DFT results

ωB97M-V//r2SCAN+rVV10 run on a-SiO2 with a surface OH coverage of 4.1 per nm², reaction [C5H15N2Si]* + Ru(tmm)(CO)3 → [C5H15N2Si]Ru(tmm)(CO)2* + CO (Ru(tmm)(CO)3 = tricarbonyl(trimethylenemethane)ruthenium) at a full inhibitor layer of tris(dimethylamino)(methyl)silane (bound by SiMe(NMe2)3 + H* → SiC5H15N2* + C2H7N; 1.4 per nm²), 1.45 nm² of surface per supercell (remark: not checked against measurements; an unconfirmed saddle; one patch of a glass that a learned potential made; the slab has a lower form) finished: E_TS − E(separated reactants) = 1.25 eV, activation energy E_a referenced to the adsorbed state = 1.94 eV
rev-vdW-DF2//r2SCAN+rVV10 run on bare TiN(100), reaction [C6H4N3]* + MoO2Cl2 → Cl* + [C6H4N3]MoO2Cl* at a full inhibitor layer of benzotriazole (bound by benzotriazole → C6H4N3* + ½ H2; 5.0 per nm²), less one molecule per cell,, 1.78 nm² cell (remark: not checked against measurements; an unconfirmed saddle) finished: E_TS − E(separated reactants) = 1.41 eV
HSE06-D3(BJ)//r2SCAN+rVV10 run on amorphous Si3N4 with 4.3 NH2 and 4.3 NH per nm², reaction [C2H3O2]* + RuCpEt(CO)2 → [C2H3O2]Ru(C5H5)Et(CO)* + CO (RuCpEt(CO)2 = dicarbonyl(cyclopentadienyl)(ethyl)ruthenium) at a full inhibitor layer of acetic acid (bound by AcOH + NH2* → C2H3O2* + NH3; 4.3 per nm²), 1.16 nm² cell (remark: not checked against measurements; from a constrained structure, not a true saddle; its edge-sharing tetrahedra may be unusually reactive; one patch of a glass that a learned potential made; the slab has a lower form) finished: E_TS − E(separated reactants) = 1.51 eV, activation energy E_a referenced to the adsorbed state = 2.34 eV
rev-vdW-DF2 on r2SCAN+rVV10 geometries run on hydrogenated amorphous silicon carbonitride (SiCN:H) with 39% H (modelled as Si36N22C28H54), reaction Si-N + NH3 → Si-NH2 + H-N of one molecule with one Si-N bond, lowest found in a search over such bonds (remark: barely checked against measurements; the glass is a bond-switching model; probably about 0.2 eV too low, to judge by coupled cluster on molecules) finished: transition-state energy relative to the gas-phase molecule and pristine glass = 0.78 eV